Computed values

orthorhombic Mg2TaN3(010) (Cmc21, No. 36) (Mg2TaN3 termination above Mg2TaN3) was studied in r2SCAN meta-GGA, where its surface relaxation Δz of the outer N atoms (relative to the slab center, outward positive) equals -0.08 Å, its surface relaxation Δz of the outer Ta atoms (relative to the slab center, outward positive) equals 0.06 Å and its surface relaxation Δz of the outer Mg atoms (relative to the slab center, outward positive) equals -0.29 Å.
Within r²SCAN+U, triclinic La2MgMoO6(1-11) (P-1, No. 2) (2 O termination above O) is found to have a surface relaxation Δz of the outer O atoms (relative to the slab center, outward positive) of -0.19 Å.
The (110) surface of Ca5Pd2Au (I4/mcm) (ending in half a plane of Ca4Pd2 over Pd) was studied in r2SCAN meta-GGA, where its surface relaxation Δz of the outer Ca atoms (relative to the slab center, outward positive) equals -0.26 Å and its surface relaxation Δz of the outer Pd atoms (relative to the slab center, outward positive) equals -0.37 Å.
The (110) surface of Co2VSn (Fm-3m) (ending in Co2VSn over Co2VSn) was studied in r2SCAN meta-GGA, where its surface relaxation Δz of the outer Co atoms (relative to the slab center, outward positive) equals -0.14 Å, its surface relaxation Δz of the outer V atoms (relative to the slab center, outward positive) equals -0.16 Å and its surface relaxation Δz of the outer Sn atoms (relative to the slab center, outward positive) equals 0.32 Å.